Crystal	Symmetry	Functional	Formation energy [eV/atom]
La2HfPd9	P4/mmm	DFT (r2SCAN)	-0.83